## bare Co(0001) versus amorphous SiO2 with 4.1 OH per nm², initial uptake of bis(cyclopentadienyl)dihydridomolybdenum with no inhibitor, precursor at 10 Pa
transition-state theory on r2SCAN+rVV10 (no better than guessing on published processes) results
remark: this method missed its lab check on sticking probabilities; first steps on ideal surfaces, not a film's selectivity; one patch of a glass that a learned potential made; the limits are for a further step that takes 1 s or no time; the slab has a lower form; this approach missed its lab check on selectivity; uptake on Co(0001) may be too high; uptake on SiO2 may be too high
log10 uptake-rate ratio, Co(0001) over SiO$_{2}$, at 150 °C (lower bound): 0.0
log10 uptake-rate ratio, Co(0001) over SiO$_{2}$, at 250 °C (lower bound): 4.7
upper bound on log10 of the uptake-rate ratio, Co(0001) to SiO$_{2}$, at 150 °C: 7.5
upper bound on log10 of the uptake-rate ratio, Co(0001) to SiO$_{2}$, at 250 °C: 6.9